Simulation summary

GGA-PBEsol gives Pt10GaAlP2 (Pmmm) (+3% uniaxial strain along [100]) a longest P bond length in the first coordination shell of 2.478 angstrom and a mean ε_trans of -1.096 %.

r²SCAN predicts that B4P2AsSb (Pmm2) (-1% uniaxial strain along [001]) has a longest P bond length in the first coordination shell of 2.016 angstrom and a mean ε_trans of 0.197 %.